{"compound": "LiHfOsBi", "space_group": "F-43m", "method": "GGA-PBE", "computed VBM–CBM gap [eV]": 0.00}
{"compound": "cubic Ni₃Hf₃Sb₄", "space_group": "I4̄3d", "method": "r²SCAN", "computed VBM–CBM gap [eV]": 0.66}
{"compound": "anti-ReO3 Cu₃N", "method": "r²SCANh", "computed VBM–CBM gap [eV]": 0.77, "experiment": "optical gap = 1.92 eV (anti-ReO3, UV-vis absorption)"}
{"compound": "triclinic TiFeCa₂O₆", "space_group": "P1̄", "method": "r²SCAN", "computed VBM–CBM gap [eV]": 0.21}
{"compound": "orthorhombic CoZr₂Hf₆", "space_group": "Amm2", "method": "r²SCAN", "computed VBM–CBM gap [eV]": 0.00}
{"compound": "Li2ZrN2", "space_group": "P-3m1", "method": "an optimally tuned hybrid with spin-orbit coupling", "computed VBM–CBM gap [eV]": 2.78}
{"compound": "tetragonal BaAg₂SiS₄", "space_group": "I4̄2m", "method": "HSE06", "computed VBM–CBM gap [eV]": 2.02, "experiment": "band gap = 2.2 eV (tetragonal)"}
{"compound": "K2LiBi", "space_group": "P6/mmm", "method": "HSE06", "computed VBM–CBM gap [eV]": 0.60}
{"compound": "tetragonal BiSrSe₂F", "space_group": "P4/nmm", "method": "r²SCAN+rVV10", "computed VBM–CBM gap [eV]": 0.85}
{"compound": "monoclinic TiBrCl", "space_group": "C2/m", "method": "r²SCAN", "computed VBM–CBM gap [eV]": 0.67}
{"compound": "monoclinic PdCu₂Cl₄", "space_group": "P2₁/c", "method": "HSE06", "computed VBM–CBM gap [eV]": 1.55}
{"compound": "orthorhombic IrReSi₃", "space_group": "Pcca", "system": "spin polarisation off", "method": "r²SCAN", "computed VBM–CBM gap [eV]": 0.00}
{"compound": "beta-KBH₄", "method": "DD-r²SCANH", "computed VBM–CBM gap [eV]": 9.76}
{"compound": "tetragonal ZrCsF₅", "space_group": "P4/mmm", "method": "HSE06", "computed VBM–CBM gap [eV]": 8.23}
{"compound": "hexagonal Ir₃Lu₅", "space_group": "P6₃/mcm", "method": "GGA-PBE", "computed VBM–CBM gap [eV]": 0.00}
{"compound": "monoclinic Ti₃Mg₁₆Si₅O₃₂", "space_group": "Pm", "method": "DD-r²SCANH", "computed VBM–CBM gap [eV]": 8.37}
{"compound": "orthorhombic Pb₂IF₃", "space_group": "Cmcm", "method": "r²SCAN", "computed VBM–CBM gap [eV]": 3.47}
{"compound": "trigonal BeO₂H₂", "space_group": "P3₁", "method": "HSE06", "computed VBM–CBM gap [eV]": 7.01}
{"compound": "rhombohedral CuAgF₆", "space_group": "R3̄", "method": "HSE06+D3", "computed VBM–CBM gap [eV]": 2.58}
{"compound": "triclinic NaF₂", "space_group": "P1̄", "method": "r²SCAN+rVV10", "computed VBM–CBM gap [eV]": 2.88}
{"compound": "cubic PrB₁₂", "space_group": "Fm3̄m", "method": "GGA-PBE", "remark": "4f levels left out", "computed VBM–CBM gap [eV]": 0.00}
{"compound": "orthorhombic AuRbTe", "space_group": "Pmma", "method": "HSE06", "computed VBM–CBM gap [eV]": 1.52}
{"compound": "rhombohedral SrBaSbI", "space_group": "R3m", "method": "r²SCAN", "computed VBM–CBM gap [eV]": 1.41}
{"compound": "Nb2CBr2", "space_group": "R-3m", "method": "r²SCAN+rVV10", "computed VBM–CBM gap [eV]": 0.00}